Q: What does r²SCAN give for the ordered Hg$_{0.5}$Cd$_{0.5}$S$_{0.5}$Te$_{0.5}$ (11$\bar{2}$0) surface in R3m (t$_{film}$ = 6.7 Å)?
A: The surface formation energy is 0.24 J m⁻².

Q: What does MACE-MPA-0 (machine-learned potential) give for the Ti$_2$Mo$_5$ (001) surface in C2/m (t$_{film}$ = 13.9 Å)?
A: The surface formation energy is 3.03 J m⁻².

Task: estimate the rev-vdW-DF2 result for the ordered Hf$_{0.5}$Ti$_{0.5}$N (110) surface in P4/mmm (t$_{film}$ = 6.6 Å).
Answer: surface formation energy 1.73 J m⁻²

Task: estimate the PBE result for the SrI$_2$ (001) surface in Pnma (t$_{film}$ = 8.5 Å).
Answer: surface formation energy 0.31 J m⁻²

Q: What does PET-MAD-S 1.6 (machine-learned potential) give for the hexagonal Pd$_2$Si (10$\bar{1}$0) surface (t$_{film}$ = 22.4 Å)?
A: The surface formation energy is 1.63 J m⁻².

Q: What does PBE give for the ordered Zr$_{0.5}$Ti$_{0.5}$C (010) surface in Pmmn (t$_{film}$ = 9.0 Å) (remark: doubtful: it includes the strain energy of another functional's geometry)?
A: The surface formation energy is 1.47 J m⁻².

Task: estimate the PBE result for the PbSiGe$_2$ (11$\bar{2}$0) surface in P3m1 (t$_{film}$ = 8.3 Å).
Answer: surface formation energy 0.60 J m⁻²

Task: estimate the PET-OMat-S (machine-learned potential) result for the CsCl-type SiRu (110) surface (t$_{film}$ = 6.2 Å).
Answer: surface formation energy 1.60 J m⁻²

Q: What does LDA give for the (11-20) surface of Ge3C in P3m1 (5.3 Å film)?
A: The surface formation energy is 0.80 J m⁻².

Task: estimate the r²SCAN result for the MgSiN$_2$ (11$\bar{2}$0) surface in P3m1 (t$_{film}$ = 6.2 Å) (remark: doubtful: it includes the strain energy of another functional's geometry).
Answer: surface formation energy 1.11 J m⁻²

Q: What does LDA give for the PtCu (110) surface in P4mm (t$_{film}$ = 3.9 Å)?
A: The surface formation energy is 2.39 J m⁻².

Q: What does PBEsol give for the ordered Ga$_{0.5}$Al$_{0.5}$P (11$\bar{2}$0) surface in R3m (t$_{film}$ = 7.8 Å) (remark: doubtful: it includes the strain energy of another functional's geometry)?
A: The surface formation energy is 0.92 J m⁻².

Task: estimate the r²SCAN result for the Y$_2$Pd$_2$Pb (100) surface in P4/mbm (t$_{film}$ = 3.9 Å).
Answer: surface formation energy 1.28 J m⁻²

Task: estimate the PBEsol result for the RuNiGe$_4$ (11$\bar{2}$0) surface in R$\bar{3}$m (t$_{film}$ = 6.1 Å).
Answer: surface formation energy 1.12 J m⁻²

Task: estimate the r²SCAN result for the (11-20) surface of TaNb3C4 in R-3m (6.3 Å film) (remark: doubtful: it includes the strain energy of another functional's geometry).
Answer: surface formation energy 3.30 J m⁻²

Task: estimate the MACE-MPA-0 (machine-learned potential) result for the (11-20) surface of HfMoCN in P3m1 (4.4 Å film).
Answer: surface formation energy 2.18 J m⁻²

Task: estimate the PBEsol result for the (10-10) surface of TiNiGa in P-62m (17.4 Å film).
Answer: surface formation energy 2.43 J m⁻²

Task: estimate the LDA result for the B$_3$N$_2$P (100) surface in Imm2 (t$_{film}$ = 4.1 Å).
Answer: surface formation energy 1.94 J m⁻²

Q: What does SevenNet-l3i5 (machine-learned potential) give for the Cr$_2$C (10$\bar{1}$0) surface in P$\bar{3}$m1 (t$_{film}$ = 12.1 Å)?
A: The surface formation energy is 2.88 J m⁻².

Task: estimate the r²SCAN result for the monoclinic NaOH (010) surface in P2$_1$/m (t$_{film}$ = 6.7 Å) (remark: doubtful: it includes the strain energy of another functional's geometry).
Answer: surface formation energy 0.51 J m⁻²

Task: estimate the PET-OMAD-S (machine-learned potential) result for the Cd$_2$HgSSe$_2$ (100) surface in Imm2 (t$_{film}$ = 4.3 Å).
Answer: surface formation energy 0.26 J m⁻²

Q: What does PET-OMAD-S (machine-learned potential) give for the wurtzite ZnTe (11$\bar{2}$0) surface in P6$_3$mc (t$_{film}$ = 8.5 Å)?
A: The surface formation energy is 0.28 J m⁻².
When ZnTe (F-43m) is measured, the surface energy is 0.56 J/m² ((110) face, fracture energy, fracture experiments).

Q: What does LDA give for the (100) surface of WTi5C6 in C2/m (19.2 Å film)?
A: The surface formation energy is 2.06 J m⁻².

Task: estimate the PET-OMat-S (machine-learned potential) result for the ordered Sn$_{0.5}$Ge$_{0.5}$Te (010) surface in Cm (t$_{film}$ = 8.6 Å).
Answer: surface formation energy 0.19 J m⁻²